[r2SCAN] tetragonal CrNi₁₅Al₄ (P4/mmm) (remark: metallic, and in good metals electrons carry most of the heat): Pugh's ductility index (B/G) = 1.95, longitudinal sound velocity = 6.55 km s⁻¹, transverse sound velocity = 3.61 km s⁻¹, average speed of sound = 4.03 km s⁻¹, Debye temperature = 540 K, minimum lattice thermal conductivity = 1.6 W/(m·K)
[r2SCAN+rVV10] triclinic Na₇In₃Se₈ (P-1): Pugh's ductility index (B/G) = 2.06, longitudinal sound velocity = 3.25 km s⁻¹, transverse sound velocity = 1.77 km s⁻¹, average speed of sound = 1.97 km s⁻¹, Debye temperature = 199 K, minimum lattice thermal conductivity = 0.43 W/(m·K)
[r2SCAN+rVV10] monoclinic B₂S₂O₉ (C2): Pugh's ductility index (B/G) = 1.00, longitudinal sound velocity = 5.89 km s⁻¹, transverse sound velocity = 3.85 km s⁻¹, average speed of sound = 4.22 km s⁻¹, Debye temperature = 575 K, minimum lattice thermal conductivity = 1.6 W/(m·K)
[r2SCAN] CrMnAl2 (P4mm) (remark: metallic, and in good metals electrons carry most of the heat): Pugh's ductility index (B/G) = 1.22, longitudinal sound velocity = 6.36 km s⁻¹, transverse sound velocity = 3.98 km s⁻¹, average speed of sound = 4.38 km s⁻¹, Debye temperature = 544 K, minimum lattice thermal conductivity = 1.4 W/(m·K)
[r2SCAN] rhombohedral Cs₂Ti(IO₃)₆ (R-3): Pugh's ductility index (B/G) = 1.27, longitudinal sound velocity = 3.31 km s⁻¹, transverse sound velocity = 2.05 km s⁻¹, average speed of sound = 2.26 km s⁻¹, Debye temperature = 261 K, minimum lattice thermal conductivity = 0.62 W/(m·K)
[r2SCAN+rVV10] monoclinic C₁₂H₁₂CuN₄O₄ (C2/c): Pugh's ductility index (B/G) = 2.35, longitudinal sound velocity = 3.84 km s⁻¹, transverse sound velocity = 2.00 km s⁻¹, average speed of sound = 2.24 km s⁻¹, Debye temperature = 317 K, minimum lattice thermal conductivity = 0.98 W/(m·K)
[r2SCAN] orthorhombic VPdPt (Cmcm) (remark: metallic, and in good metals electrons carry most of the heat): Pugh's ductility index (B/G) = 2.34, longitudinal sound velocity = 4.89 km s⁻¹, transverse sound velocity = 2.55 km s⁻¹, average speed of sound = 2.86 km s⁻¹, Debye temperature = 348 K, minimum lattice thermal conductivity = 0.93 W/(m·K)
[r2SCAN] orthorhombic Zr₂PtZn (Amm2) (remark: metallic, and in good metals electrons carry most of the heat): Pugh's ductility index (B/G) = 2.85, longitudinal sound velocity = 4.63 km s⁻¹, transverse sound velocity = 2.26 km s⁻¹, average speed of sound = 2.54 km s⁻¹, Debye temperature = 284 K, minimum lattice thermal conductivity = 0.72 W/(m·K)
[r2SCAN] orthorhombic hafnium titanate (P2₁2₁2): Pugh's ductility index (B/G) = 2.42, longitudinal sound velocity = 6.89 km s⁻¹, transverse sound velocity = 3.56 km s⁻¹, average speed of sound = 3.98 km s⁻¹, Debye temperature = 529 K, minimum lattice thermal conductivity = 1.6 W/(m·K)
[r2SCAN] hexagonal LaCuAu (P-6m2) (remark: metallic, and in good metals electrons carry most of the heat): Pugh's ductility index (B/G) = 4.27, longitudinal sound velocity = 3.31 km s⁻¹, transverse sound velocity = 1.40 km s⁻¹, average speed of sound = 1.58 km s⁻¹, Debye temperature = 167 K, minimum lattice thermal conductivity = 0.43 W/(m·K)
[r2SCAN] rhombohedral HfRh₄Zn₃ (R-3m) (remark: metallic, and in good metals electrons carry most of the heat): Pugh's ductility index (B/G) = 2.58, longitudinal sound velocity = 5.08 km s⁻¹, transverse sound velocity = 2.57 km s⁻¹, average speed of sound = 2.88 km s⁻¹, Debye temperature = 354 K, minimum lattice thermal conductivity = 0.97 W/(m·K)
[r2SCAN+rVV10] trigonal Se (P3121): Pugh's ductility index (B/G) = 1.77, longitudinal sound velocity = 2.72 km s⁻¹, transverse sound velocity = 1.54 km s⁻¹, average speed of sound = 1.71 km s⁻¹, Debye temperature = 170 K, minimum lattice thermal conductivity = 0.36 W/(m·K) [lab value: longitudinal speed of sound = 3350 m/s (293 K), Debye temperature = 150 K (hexagonal, determined at low temperature); Se (amorphous): transverse speed of sound = 0.96 km/s (290 K)]